Simulation summary

Q: What does PET-OMat-S (machine-learned potential) give for ZrAg3KSe4 (space group P-43m, No. 215) (uniaxial strain ε = +1.6% along [110]) (remark: without LO-TO splitting)?
A: The top optical phonon is 273 cm⁻¹.

Task: estimate the r2SCAN meta-GGA result for SnPbY2O6 (space group R-3, No. 148) (remark: doubtful).
Answer: lattice thermal conductivity along the c axis at 300 K 3.005 W/(m K)

Q: What does r2SCAN meta-GGA give for MgB2O4 (space group Cccm, No. 66)?
A: The density is 3.194 g/cm³, the mean distance to the nearest neighbour is 1.579 Å, the lattice constant a is 4.036 Å, the lattice constant b is 7.525 Å, the lattice constant c is 7.525 Å and the mean distance from the Mg site to its 8 nearest neighbours is 2.270 Å.

Task: estimate the r2SCAN meta-GGA result for TlScGeBr6 (space group P312, No. 149) (using the ScTlGeCl6 cell parameters) (remark: without LO-TO splitting).
Answer: top optical phonon 269 cm⁻¹

Q: What does HSE06 hybrid DFT give for Ba2H2AtCl (space group P4mm, No. 99)?
A: The calculated band gap is 4.17 eV.

Task: estimate the r²SCAN+rVV10 result for Ni3Fe5 (space group R32, No. 155).
Answer: energy of formation 0.04 eV per atom

Q: What does r2SCAN meta-GGA give for Mg5CaP4 (space group P-3m1, No. 164)?
A: The energy of formation is -0.96 eV per atom.

Q: What does r²SCAN+D3(BJ) give for P (space group Amm2, No. 38)?
A: The longest distance from P to its first shell of neighbours is 2.332 Å.

Q: What does HSE06 hybrid DFT give for SnAuAs (space group R3m, No. 160)?
A: The calculated band gap is 1.33 eV.

Task: estimate the DFT (PBEsol) result for BeHgZnSe3 (space group Imm2).
Answer: volume 22.3 Å³ per atom

Q: What does HSE12s give for Ni2YbSi2 (space group I4/mmm, No. 139) (ε_biax = +1.5% in the (100) plane)?
A: The volume is 15.4 Å³ per atom.

Task: estimate the PET-OMat-S (machine-learned potential) result for Hg3Zn3Se2S2Te2 (space group Cm).
Answer: energy of formation -0.37 eV per atom

Task: estimate the DFT-LDA result for ordered CuAlS0.5Te1.5 (space group C2, No. 5).
Answer: calculated band gap 0.93 eV

Task: estimate the DFT-LDA result for AgIn2PSe2 (space group I-4m2).
Answer: bulk modulus 65 GPa

Q: What does TM give for PtRh3 (space group I4/mmm, No. 139)?
A: The calculated band gap is 0.00 eV.

Task: estimate the DFT (PBEsol) result for ordered Mg0.4Cd0.6S (space group R-3m, No. 166) (ε_biax = +1% in the (10-10) plane).
Answer: lowest optical phonon at the zone centre (negative if imaginary) 49.46 cm⁻¹